formula & symmetry & case & method & remark & result \\
\hline
the gas-phase ion-pair formation e⁻ + ZnEt(iPr) → ZnEt⁻ + iPr⁺ + e⁻ & - & - & CCSD(T)//ωB97X-D3(BJ) & not checked against measurements & thermochemical threshold energy at 0 K 9.35 eV \\
glassy Ga₂O₃ & - & O atom (bonded to 3 Ga; 2.90 Å from the defect) at interstitial H (charge +1; as a hydroxyl; nearest metals Ga at 2.4 Å, Ga at 2.4 Å, Ga at 2.8 Å, Ga at 3.0 Å and Ga at 3.3 Å) & LAK on r²SCAN geometries & such values missed their lab check; a learned potential made the glass & quadrupole coupling C_Q of ¹⁷O 4.73 MHz \\
rutile SnO2 & P42/mnm & Mo on Sn's site, in its lowest form at each charge & DFT-HSE06 & not checked against measurements & relaxation volume (charge 0) -1.9 Å³ \\
pre-reaction complex for the gas-phase abstraction reaction Al(C₂H₅)₃ + Br → Al(C₂H₄)(C₂H₅)₂ + HBr & - & spin doublet & ωB97X-D3(BJ) & - & entropy at 298 K and 1 bar relative to the separated reactants -107.4 J/(mol K); Al-Br distance (additional bond between the two reactants) 2.30 Å; Al-Br Mayer bond order (additional bond between the two reactants) 1.05; total Hirshfeld charge on the first reactant's atoms 0.25 e; net spin population on the first reactant's atoms 0.97 \\
rhombohedral lanthanum aluminum oxide & - & Cu(Al), net spin moment: 2 μB for charge 0, 1 μB for charge -1 & DFT-r2SCAN & from an extrapolated curve; such barriers missed their lab check, and real ones can be far lower & classical capture barrier from the configuration-coordinate curves (electron capture at charge 0) 0.68 eV \\
polar orthorhombic Hf₀.₇₅Zr₀.₂₅O₂ (space group 29) with cation-site Ga at 6.25% and compensating O vacancies on 1.56% of the O sublattice & - & zero stress, single Hf₂₃Zr₇Ga₂O₆₃ SQS cell, homogeneous polarization switching with polar and spacer layers interchanged & DFT-PBEsol & not checked against measurements & energy of the reversed state relative to the start, with the dopants left in place 20.2 meV per formula unit; spontaneous polarization (half the charge switched along c) 46.5 μC/cm² \\
triclinic Ge₄SeS₃ & P1̄ & Re(Ge), ordered alloy, 2i site coordinated by 2 S and 1 Se, mean distance 2.48 Å & DFT-HSE06 & - & emission width at 300 K (electron capture at charge 0) 0.26 eV \\
amorphous In-Ga oxide (In:Ga = 1:1) & - & O atom (bonded to 2 In and 2 Ga; to 2 In and 1 Ga without the defect; 2.83 Å from the defect) at an O vacancy with one H 2.4 Å away (charge -1; as H on metal; the missing O was bonded to 1 In and 2 Ga; the metals nearest to the vacant site are Ga at 1.3 Å, In at 1.9 Å, Ga at 2.2 Å, Ga at 3.6 Å and In at 3.6 Å) & LAK on r²SCAN geometries & such values missed their lab check; a learned potential made the glass; metals trap two of the electrons, and in HSE06 such forms are almost never as stable as charge +1 & quadrupole coupling C_Q of ¹⁷O 4.14 MHz \\
h-BN & P63/mmc & C on N's site next to C on N's site, at the measured lattice, charge +1, spin 1/2, about C2v symmetry, nucleus: N with 3 B at 1.44 Å, 2.59 Å from the atom with the most spin & DD-PBE0 on HSE06 geometries & - & isotropic ¹⁴N hyperfine coupling a 3.99 MHz; axial ¹⁴N hyperfine coupling b (A∥ = a + 2b) 5.32 MHz; quadrupole coupling eQVzz/h of ¹⁴N 0.89 MHz; net spin on the atom (in its Voronoi cell) 0.099 electrons \\
β-Si3N4 & P63/m & Hf on Si's site next to a vacancy of N, on the N site with 3 Si neighbours at a mean 1.73 Å, net spin 0 μB at charge +3 and 1 μB at charge +2, in a metastable form at charge +2 & HISS & one charge is never the lowest (negative U); such values missed their lab check & vertical emission energy if radiative (electron capture at charge +3) 4.12 eV; vertical photoionization energy (hole release from charge +3) 2.50 eV \\
a-Ga-Zn-O (cation ratio Ga:Zn = 1:2) & - & O atom (of a hydroxyl; neighbours Zn at 2.08 Å (which has 4 O), Zn at 2.21 Å (3 O), Zn at 2.24 Å (5 O); H at 0.969 Å; 0.97 Å from the defect) at interstitial H (charge -1; as a hydroxyl; nearest metals Zn at 2.3 Å, Zn at 2.4 Å, Zn at 2.6 Å, Zn at 2.7 Å and Ga at 3.0 Å) & r²SCAN ΔSCF & a learned potential made the glass; metals trap two of the electrons, and in HSE06 such forms are almost never as stable as charge +1; includes a lasting rearrangement of the glass; without the cell's charged background, about 0.2 eV higher per unit of positive charge & core-level O 1s binding-energy shift (relative to its element's mean in the defect-free film) 0.62 eV \\
amorphous indium gallium zinc oxide with an atomic ratio of In:Ga:Zn = 1:2:1 & - & O atom (bonded to 1 In, 1 Ga and 1 Zn; 3.05 Å from the defect) at an O vacancy (charge +2; the missing O was bonded to 1 In, 1 Ga and 1 Zn; nearest metals Zn at 2.4 Å, Ga at 2.8 Å, In at 2.9 Å, Ga at 3.1 Å and Ga at 3.2 Å) & DFT-r2SCAN & such values missed their lab check; a learned potential made the glass & quadrupole coupling C_Q of ¹⁷O 5.89 MHz; field-gradient asymmetry η 0.60 \\
P63mc 4H-SiC with 1.56% substitution of C by Cd (7.6×10²⁰ cm⁻³) & - & neutral dopant in a periodic supercell, hexagonal site with 4 Si neighbors, undoped r2SCAN lattice parameters, 3m site symmetry, without SOC & TASK on r²SCAN geometries & not checked against measurements & dopant scattering potential for holes (rms matrix element times cell volume, between states 0.59 Å⁻¹ apart and 0.14 eV from the band edge) 99 eV Å³ \\
gallium monoarsenide (GaAs) & - & nearest-neighbor Ga(As)–Ga(As) pair, charge -2, atom: Ga with 4 Ga at 2.37 to 2.50 Å, part of the defect & r²SCAN ΔSCF & such values missed their lab check, which had only other elements; one k-point can split like atoms by about 0.3 eV & initial-state part of the Ga 2p shift (relative to the perfect crystal) -1.25 eV \\
gaseous SiMe3(NEt2) & - & name: (diethylamino)trimethylsilane & binary-encounter-Bethe (BEB) theory on G0W0 levels//ωB97X-D3(BJ) & this method missed its lab check & peak total electron-impact ionization cross section 27.7 Å² \\
MgZnO₂ (Pmc21) with Ce replacing 6.25% of the Zn atoms, i.e. 1.3×10²¹ Ce atoms per cm³ & - & ordered alloy, periodically repeated neutral dopants, lattice constants fixed at the undoped r2SCAN values, no SOC & TASK on r²SCAN geometries & not checked against measurements & mean energy of the minority-spin Ce f level in the conduction band (above the valence band edge) 6.10 eV; bottom of the minority-spin Ce f level in the conduction band (above the valence band edge) 5.60 eV; top of the minority-spin Ce f level in the conduction band (above the valence band edge) 6.90 eV; filling of the minority-spin Ce f level in the conduction band 0.0 %; share on Ce of the minority-spin Ce f level in the conduction band 86 % \\
aluminium nitride (AlN) & - & nearest-neighbor Mg(Al)–Be(Al) pair, global-minimum configuration found for each charge state & DFT-r2SCAN & its two charges lie on unlike sites or axes; not checked against measurements & transition level above valence band (0/-1) 0.29 eV; pressure coefficient of the transition level's height above the valence band (0/-1) -17 meV/GPa; pressure coefficient of the transition level's depth below the conduction band (0/-1) 59 meV/GPa \\
gallium monophosphide (GaP) & - & Sb(Ga), charge -1, spin 1/2, about C3v symmetry, nucleus: P with 3 Ga at 2.32 to 2.35 Å and 1 Sb at 2.59 Å, 2.59 Å from the atom with the most spin, mean of 3 alike & PBEsol on HSE06 geometries & the isotropic part lacks core polarization; in a test radical the isotropic part was over 25% off the all-electron value & isotropic ³¹P hyperfine coupling a 4.73 MHz; axial ³¹P hyperfine coupling b (A∥ = a + 2b) 15.8 MHz \\
SiHI₂ on nickel-terminated δ-Ni₂Si(100) (axes b < a < c) with a pre-existing CO coverage of 5.7 per nm² & - & supercell area of 1.05 nm² & RPBE//rev-vdW-DF2 & the same calculation in rev-vdW-DF2 missed its lab check on clean surfaces; the layer rearranges into a higher form than its reference, and a lower one may exist & formation energy (against HI(g), SiH4(g) and H2(g)) -1.45 eV \\
HfO2 & Pca21 & Sc on Hf's site next to Ti on Hf's site, charge 0, spin 1/2, about C1 symmetry, nucleus: Sc with 7 O at 2.05 to 2.38 Å, part of the defect, 2.38 Å from the atom with the most spin & r²SCAN on HSE06 geometries & transition-metal guests' couplings missed their lab check; a lower, rearranged state exists; the electron may be partly the host's own & isotropic ⁴⁵Sc hyperfine coupling a -7.71 MHz; axial ⁴⁵Sc hyperfine coupling b (A∥ = a + 2b) 0.69 MHz \\
a-SiO₂ (4.1 F/nm²) & - & O atom (bonded to H and P; donating an H bond to O) of intact adsorbed BuPO3H2, 0.69 nm⁻² coverage & HSE06 ΔSCF on r²SCAN+rVV10 geometries & not checked against measurements; one small patch, and a learned potential made the glass; the surface is metastable, as it has a lower form & core-level O 1s binding-energy shift (relative to O bonded to H and P in gaseous BuPO3H2) 0.37 eV \\
C-on-O substitutional defect near the amorphous Al₂O₃/amorphous InGa₃Zn₂O₈ heterointerface & - & within non-crystalline InGa₃Zn₂O₈, 1.0 Å from interface no. 1 & DFT-HSE06 & one site in one model; shallow levels aren't counted; includes a wider rearrangement of the stack & stable charge across the gap of amorphous InGa3Zn2O8 6 e \\
perovskite SrTiO₃ with 1 Sr replaced by Pb in a supercell of 8 formula units & - & stress-free, space group R3 & r²SCAN+rVV10 & not checked against measurements & largest displacement of O from its ideal site 0.13 Å \\
elemental silicon (Si) & - & nearest-neighbor Ga(Si)–Au(Si) pair, charge 0, spin 1, about C3v symmetry, nucleus: Si with 4 Si at 2.35 to 2.36 Å, 5.94 Å from the atom with the most spin, mean of 6 alike & DFT-HSE06 & the ground state is unsure; the isotropic part lacks core polarization & isotropic ²⁹Si hyperfine coupling a -9.38 MHz; axial ²⁹Si hyperfine coupling b (A∥ = a + 2b) -2.23 MHz \\